crystal, space group, case, method, remark, result
TaSnS4, C2/m, "isolated sheet, 1 layer", rVV10, -, heat of formation -0.70 eV/atom
WRh2Cu, -, "film with its surfaces parallel to the (100) planes, about 8 Å thick ({110} on the underlying tetragonal axes), with Co for the outermost Cu", BEEF-vdW, -, work function φ 5.06 eV
Mg3RhPt2, P-3m1, "neutral vacancy on the Pt sublattice (site 2 of 3), 48-atom cell", OFR2, -, density of states within about 0.4 eV of the Fermi energy 0.281 states/eV per atom
epsilon-MoO3, -, "Mg dopant on a Mo site, 1 in 8", r²SCAN+rVV10, -, unit cell dimension a 4.026 Å; b-axis lattice constant 3.657 Å; length of lattice vector c 7.426 Å; mean dopant-site bond length (CN = 4) 1.966 Å; volume change per atom 7.994 %
Au7AgIn6Sn2, Pmm2, "neutral Au on the In site (site 4 of 4), 32-atom cell, from the pure elements", HSE06, doubtful: it includes the strain energy of another functional's geometry, formation energy 0.74 eV
PtCuTe4, P2/m, -, v2-sregTM, -, density of states within about 0.4 eV of the Fermi energy 0.494 states/eV per atom
Hf5Zn3, P4/mmm, -, r²SCAN, -, density of states within about 0.4 eV of the Fermi energy 0.557 states/eV per atom
Ba3Pb5Si4O16, Pm, -, SCAN+rVV10, doubtful: it includes the strain energy of another functional's geometry, mixing energy relative to Ba2SiO4 and Pb2SiO4 in the Pnma structure -13.49 meV per atom
HgZn5S3Se3, Pmm2, "N dopant on a S site (site 2 of 3), 1 in 6", r²SCAN, -, unit cell dimension a 3.873 Å; b-axis lattice constant 3.915 Å; length of lattice vector c 16.76 Å; mean dopant-site bond length (CN = 4) 1.970 Å; volume change per atom -4.189 %
Na4BaAs2, R-3m, "neutral Ba on the Na site (11-fold site), 28-atom cell, from the pure elements", MACE-MPA-0 (machine-learned potential), -, formation energy -0.51 eV
W4Se3Te5, Cm, -, r²SCAN+rVV10, -, atomic volume 24.1 Å3/atom
Sn3ZnO4, Pm, -, LDA, -, hole effective mass mh* harmonically averaged over directions 0.628 m₀